* bare Ta(110), ordered monolayer of the carboxylic acid C8H8O2 (R-COOH → RCOO* + ½ H2, R = benzyl): BEEF-vdW on rev-vdW-DF2 geometries (remark: this kind of calculation missed its lab check; at one density or more, a carboxylate has bent over, and binds through its carbon too) most favourable monolayer density in terms of energy per molecule (of 3.72, 4.35 and 5.21) 3.72 molecules/nm²
* bare Nb(110), ordered monolayer of the amine C8H19N (R-NH2 → RNH2*, R = octyl): BEEF-vdW on rev-vdW-DF2 geometries (remark: this kind of calculation missed its lab check) most favourable monolayer density in terms of energy per molecule (of 3.72, 4.34 and 5.21) 4.34 molecules/nm²